First-principles data

Au6SnSb (space group Fm-3m) / TPSS / E_f -0.01 eV atom⁻¹
MgHfAuZn (space group F-43m) / PET-OMat-S (machine-learned potential) / E_f -0.40 eV atom⁻¹
K3O4Cl (space group I4/mmm) / SevenNet-0 (machine-learned potential) / E_f -1.17 eV atom⁻¹
Tl3InP2Bi2 (space group C2) / DFT-r2SCAN / E_f 0.09 eV atom⁻¹
TiWNbC3 (space group P3m1) / r2SCAN+rVV10 / E_f -0.58 eV atom⁻¹
Ga6NP5 (space group Pmm2) / DFT-r2SCAN / E_f -0.44 eV atom⁻¹
MgAu2Al (space group Cm) / DFT (LDA) (remark: doubtful: it includes the strain energy of another functional's geometry) / E_f -0.50 eV atom⁻¹
LaNiCuGa (space group R3m) / SevenNet-0 (machine-learned potential) / E_f -0.45 eV atom⁻¹
Rb2SrMgBi2 (space group P-4m2) / DFT (LDA) / E_f -0.68 eV atom⁻¹
MgCd4ZnS6 (space group P3m1) / PET-MAD-S 1.6 (machine-learned potential) / E_f -0.99 eV atom⁻¹
TaZnNi (space group P63/mmc) / SCAN+rVV10 / E_f -0.19 eV atom⁻¹
Li2Nb2Se3O (space group P3m1) / DFT (LDA) / E_f -1.38 eV atom⁻¹
Nb2Ta2CN3 (space group P3m1) / DFT-PBEsol / E_f -0.99 eV atom⁻¹
AlIn3Te8 (space group Cm) / rVV10 / E_f -0.17 eV atom⁻¹
Y4RuAg3 (space group P4/mmm) / r2SCAN+rVV10 / E_f -0.36 eV atom⁻¹
SrCa2Ga (space group P4mm) / optPBE-vdW / E_f -0.24 eV atom⁻¹
Ge2BiGaSe5 (space group Cm) / optB86b-vdW (remark: doubtful: it includes the strain energy of another functional's geometry) / E_f -0.27 eV atom⁻¹
Cu2MgSiSe2Te2 (space group C2) / DFT-PBEsol / E_f -0.36 eV atom⁻¹
InTiF5 (space group Imm2) / DFT (LDA) (remark: doubtful: it includes the strain energy of another functional's geometry) / E_f -3.03 eV atom⁻¹
Ca6AgAuSn4 (space group I4/mmm) / SOGGA (remark: doubtful: it includes the strain energy of another functional's geometry) / E_f -0.62 eV atom⁻¹
TiPdGe (space group P-62m) / MACE-MPA-0 (machine-learned potential) / E_f -0.68 eV atom⁻¹
Cd4S3O (space group P-43m) / DFT-HSE06 (remark: doubtful: it includes the strain energy of another functional's geometry) / E_f -0.77 eV atom⁻¹
SrPb2SnTe4 (space group P4/mmm) / DFT-PBEsol / E_f -0.67 eV atom⁻¹
Ba2CaO3 (space group C2/c) / r2SCAN+D3(BJ) (remark: doubtful: it includes the strain energy of another functional's geometry) / E_f -2.83 eV atom⁻¹
Mg4VO5 (space group I4/m) / DFT-HSE06 (remark: not the ground state) / E_f -2.73 eV atom⁻¹
ZrRuAg2 (space group I4/mmm) / MS2 / E_f -0.15 eV atom⁻¹
W2Ir3Zn (space group P4/mmm) / optB86b-vdW / E_f -0.30 eV atom⁻¹
Pb2HgSnS4 (space group Pmm2) / SCAN (remark: doubtful: it includes the strain energy of another functional's geometry) / E_f -0.37 eV atom⁻¹
Ga3Al2N5 (space group I-4m2) / PET-OMat-S (machine-learned potential) / E_f -0.88 eV atom⁻¹
Al2PNbO8 (space group Cmmm) / SevenNet-l3i5 (machine-learned potential) / E_f -2.41 eV atom⁻¹
Li3PS4 (space group P-43m) / DFT-r2SCAN / E_f -1.04 eV atom⁻¹
Cs2Na2HgAs2 (space group R-3m) / DFT (LDA) / E_f -0.46 eV atom⁻¹